## W(110)-(2×1) with 0.5 ML of O in threefold hollow sites, C atom (in CO; bonded to O, and to 3 W of the surface) of reacted Mo(CO)6 (split into C5MoO5 (on O) and CO (on W)), surface coverage 0.88 nm⁻²
PBEsol ΔSCF on r2SCAN+rVV10 geometries results
remark: its lab check passed, but had no case like this; other products may be lower
C 1s core-level binding energy (CLBE, Fermi-level reference, aligned to one measured peak): 285.27 eV

## adsorbate-free β-Si3N4(0001), C atom (in C2H7Si; bonded to 3 H and Si; one of 2 alike) of reacted SiHMe3 (split into C2H7Si (on N and Si) and CH3 (on Si)), surface coverage 0.67 nm⁻²
PBEsol ΔSCF on r2SCAN+rVV10 geometries results
remark: its lab check passed, but had no case like this; the surface is metastable, as it has a lower form; other products may be lower
C 1s core-level binding energy (CLBE, from the surface's pre-adsorption vacuum level, aligned to one measured peak): 289.93 eV

## clean (10-10)-oriented AlN surface, C atom (in C5H2F5O2; bonded to O and 2 C, and to N of the surface) of reacted hexafluoroacetylacetone (enol) (split into C5H2F5O2 (on Al and N) and F (on Al)), surface coverage 1.08 nm⁻²
r2SCAN ΔSCF on r2SCAN+rVV10 geometries results
remark: its lab check passed, but had no case like this; other products may be lower
C 1s core-level binding energy (CLBE, from the surface's pre-adsorption vacuum level, aligned to one measured peak): 293.01 eV

## pristine (-111) facet of m-ZrO2, C atom (bonded to 3 H and In; C-In 2.16 Å) of intact adsorbed InMe3, surface coverage 0.75 nm⁻²
HSE06 ΔSCF on r2SCAN+rVV10 geometries results
remark: its lab check passed, but had no case like this
C 1s core-level binding energy (CLBE, from the surface's pre-adsorption vacuum level, aligned to one measured peak): 288.36 eV

## (010) β-Ga2O3 hydroxylated to 5.8 bridging and 5.8 terminal OH/nm², C atom (in C11H25HfN3; bonded to H, 2 C and Hf; one of 5 alike) of reacted HfCp(NMe2)3 (turned into C11H25HfN3 (with H2 from the slab, on O)), surface coverage 0.73 nm⁻²
HSE06 ΔSCF on r2SCAN+rVV10 geometries results
remark: its lab check passed, but had no case like this; other products may be lower
C 1s core-level binding energy (CLBE, from the surface's pre-adsorption vacuum level, aligned to one measured peak): 290.10 eV

## amorphous SiO2 surface with F at an areal density of 4.1 atoms/nm², C atom (bonded to 2 H, N and C; C-N 1.46 Å, C-C 1.52 Å; one of 7 alike) of intact adsorbed Hf(NEt2)4, surface coverage 0.69 nm⁻²
HSE06 ΔSCF on r2SCAN+rVV10 geometries results
remark: its lab check passed, but had no case like this; one small patch, and a learned potential made the glass; the surface is metastable, as it has a lower form
C 1s core-level binding energy (CLBE, from the surface's pre-adsorption vacuum level, aligned to one measured peak): 291.19 eV

## bare Ru(0001), C atom (bonded to 3 H and C; one of 8 alike) of intact adsorbed Hf(OiPr)4, coverage 0.63 per nm²
RPBE ΔSCF on r2SCAN+rVV10 geometries results
remark: its lab check passed, but had no case like this
C 1s core-level binding energy (CLBE, Fermi-level reference, aligned to one measured peak): 284.50 eV

## a-Ta2O5 (4.7 OH/nm²), C atom (in C7H12NOZr; bonded to 3 H and N; one of 2 alike) of the adsorbed product of the step O-Zr(C5H5)(NMe2)2* + H2O → O-Zr(C5H5)(NMe2)(OH)* + HNMe2 (earlier: ZrCp(NMe2)3 binds at O-H and loses NMe2 as HNMe2), surface coverage 0.79 nm⁻²
HSE06 ΔSCF on r2SCAN+rVV10 geometries results
remark: its lab check passed, but had no case like this; one small patch, and a learned potential made the glass; the surface is metastable, as it has a lower form; the product may have lower forms
C 1s core-level binding energy (CLBE, from the surface's pre-adsorption vacuum level, aligned to one measured peak): 290.50 eV

## pristine Cu(111), C atom (bonded to 2 H, C and S; one of 2 alike) of intact adsorbed Et2S, surface coverage 1.14 nm⁻²
r2SCAN ΔSCF on r2SCAN+rVV10 geometries results
remark: its lab check passed, but had no case like this
C 1s core-level binding energy (CLBE, Fermi-level reference, aligned to one measured peak): 285.44 eV

## bare amorphous Al2O3, C atom (in C5H7O2; bonded to O and 2 C; one of 2 alike) of reacted acetylacetone (enol) (split into C5H7O2 (on Al) and H (on O)), coverage 0.90 per nm²
HSE06 ΔSCF on r2SCAN+rVV10 geometries results
remark: one small patch, and a learned potential made the glass; other products may be lower; less sure, as electrons probably drifted into a level that the hole pulls down
C 1s core-level binding energy (CLBE, from the surface's pre-adsorption vacuum level, aligned to one measured peak): 293.56 eV

## pristine (001) facet of m-HfO2, C atom (bonded to 3 H and Si, and to Hf of the surface) of intact adsorbed SiMe3(NHSiMe3), surface coverage 0.95 nm⁻²
PBEsol ΔSCF on r2SCAN+rVV10 geometries results
remark: its lab check passed, but had no case like this; the surface is metastable, as it has a lower form; at best metastable, as a reacted form is lower; a bond of the surface opens
C 1s core-level binding energy (CLBE, from the surface's pre-adsorption vacuum level, aligned to one measured peak): 290.51 eV

## (111)-oriented bixbyite In2O3 with a bare surface, C atom (bonded to 3 H and O) of intact adsorbed MeOH, surface coverage 0.56 nm⁻²
HSE06 ΔSCF on r2SCAN+rVV10 geometries results
C 1s core-level binding energy (CLBE, from the surface's pre-adsorption vacuum level, aligned to one measured peak): 292.03 eV

## NiSi(010) (clean surface, Pnma indexing, b = shortest axis), C atom (bonded to 2 H, O and C; one of 4 alike) of intact adsorbed Si(OEt)4, surface coverage 0.44 nm⁻²
RPBE ΔSCF on r2SCAN+rVV10 geometries results
remark: its lab check passed, but had no case like this; the thin slab distorts; the surface is metastable, as it has a lower form
C 1s core-level binding energy (CLBE, Fermi-level reference, aligned to one measured peak): 287.26 eV

## pristine Pt(111), C atom (in C9H15Pt; bonded to H, 2 C and Pt; one of 2 alike) of the adsorbed product of the step Pt(MeCp)Me3 → C9H15Pt* + H* (Pt(MeCp)Me3 dissociates at a C-H bond of the ring's methyl), surface coverage 0.94 nm⁻²
PBEsol ΔSCF on r2SCAN+rVV10 geometries results
remark: its lab check passed, but had no case like this; the program warned about the relaxation's electronic state; the product may have lower forms
C 1s core-level binding energy (CLBE, Fermi-level reference, aligned to one measured peak): 284.47 eV

## pristine Mo(110), C atom (in C2H6NSi; bonded to 3 H and N; one of 2 alike) of reacted SiH3(NMe2) (split into C2H6NSi (on Mo) and 3 × H (on Mo)), surface coverage 0.89 nm⁻²
PBEsol ΔSCF on r2SCAN+rVV10 geometries results
remark: its lab check passed, but had no case like this; other products may be lower; the hole is probably overscreened in this small cell; a charge-transfer final state, so the main line may lie higher
C 1s core-level binding energy (CLBE, Fermi-level reference, aligned to one measured peak): 285.74 eV

## F-covered Si(100)-p(2×1) with all dimers doubly occupied (one F per dimer Si), C atom (in C2H8NSi; bonded to 3 H and N; one of 2 alike) of reacted SiH3(NMe2) (split into C2H8FNSi (with F from the slab, with no bond to the surface) and H (on Si)), surface coverage 0.85 nm⁻²
r2SCAN ΔSCF on r2SCAN+rVV10 geometries results
remark: its lab check passed, but had no case like this; other products may be lower
C 1s core-level binding energy (CLBE, from the surface's pre-adsorption vacuum level, aligned to one measured peak): 291.41 eV

## pristine Ir(111), C atom (in C5H5; bonded to H and 2 C, and to Ir of the surface; one of 5 alike) of reacted MgCp2 (split into C5H5Mg (on Ir) and C5H5 (on Ir)), surface coverage 0.98 nm⁻²
r2SCAN ΔSCF on r2SCAN+rVV10 geometries results
remark: its lab check passed, but had no case like this; other products may be lower
C 1s core-level binding energy (CLBE, Fermi-level reference, aligned to one measured peak): 284.18 eV

## pristine Si0.5Ge0.5(100) with buckled dimers in a p(2×2) arrangement, C atom (in C4H10AlO; bonded to 3 H and Al) of reacted AlMe2(OiPr) (split into C4H10AlO (on Ge and Si) and CH3 (on Si)), surface coverage 0.82 nm⁻²
PBEsol ΔSCF on r2SCAN+rVV10 geometries results
remark: its lab check passed, but had no case like this; one random arrangement of the alloy; other products may be lower
C 1s core-level binding energy (CLBE, from the surface's pre-adsorption vacuum level, aligned to one measured peak): 288.84 eV

## bare θ-TaN(0001), ending in Ta, C atom (in C5HF6O2; bonded to O and 2 C, and to Ta of the surface; one of 2 alike) of reacted hexafluoroacetylacetone (enol) (split into C5HF6O2 (on Ta) and H (on Ta)), coverage 1.12 per nm²
PBEsol ΔSCF on r2SCAN+rVV10 geometries results
remark: its lab check passed, but had no case like this; the surface is metastable, as it has a lower form; other products may be lower
C 1s core-level binding energy (CLBE, Fermi-level reference, aligned to one measured peak): 285.37 eV

## clean 4H-SiC(11-20) surface, surface C atom (bonded to 3 Si, and to C of the adsorbate; level with the adsorbate-free surface's top heavy atom) beside intact adsorbed pyridine, surface coverage 0.93 nm⁻²
HSE06 ΔSCF on r2SCAN+rVV10 geometries results
C 1s core-level binding energy (CLBE, from the surface's pre-adsorption vacuum level, aligned to one measured peak): 288.53 eV
C 1s relative binding energy (substrate line set to zero): 0.64 eV

## Ge(100)-p(2×2) (clean, buckled dimers), C atom (bonded to 2 F and C, and to Ge of the surface; C-F 1.36 to 1.37 Å, C-C 1.50 Å, C-surface Ge 2.03 Å) of intact adsorbed hexafluorobutadiene, surface coverage 0.78 nm⁻²
r2SCAN ΔSCF on r2SCAN+rVV10 geometries results
remark: its lab check passed, but had no case like this
C 1s core-level binding energy (CLBE, from the surface's pre-adsorption vacuum level, aligned to one measured peak): 293.47 eV

## amorphous InGaZnO4 with 6.9 OH per nm², C atom (in C8H19N2Ta; bonded to 3 H and C; one of 5 alike) of the adsorbed product of the step O-H* + O-Ta(NtBu)(NEt2)2* → (O)2Ta(NtBu)(NEt2)* + HNEt2 (earlier: Ta(NtBu)(NEt2)3 binds at O-H and loses NEt2 as HNEt2), coverage 0.86 per nm²
PBEsol ΔSCF on r2SCAN+rVV10 geometries results
remark: its lab check passed, but had no case like this; one small patch, and a learned potential made the glass; the surface is metastable, as it has a lower form; the product may have lower forms
C 1s core-level binding energy (CLBE, from the surface's pre-adsorption vacuum level, aligned to one measured peak): 288.88 eV

## pristine Ag(111), C atom (in C2H5; bonded to 2 H and C, and to Ag of the surface) of the adsorbed product of the step ZnEt2 → ZnEt* + Et*, surface coverage 0.87 nm⁻²
r2SCAN ΔSCF on r2SCAN+rVV10 geometries results
remark: its lab check passed, but had no case like this; the product may have lower forms
C 1s core-level binding energy (CLBE, Fermi-level reference, aligned to one measured peak): 282.71 eV

## clean (100)-oriented TiN surface, C atom (in CH3; bonded to 3 H, and to Ti of the surface) of the adsorbed product of the step AlMe2(OiPr) → AlMe(OiPr)* + Me*, surface coverage 0.86 nm⁻²
r2SCAN ΔSCF on r2SCAN+rVV10 geometries results
remark: its lab check passed, but had no case like this; the program warned about the relaxation's electronic state; the product may have lower forms; the hole is probably overscreened in this small cell
C 1s core-level binding energy (CLBE, Fermi-level reference, aligned to one measured peak): 283.22 eV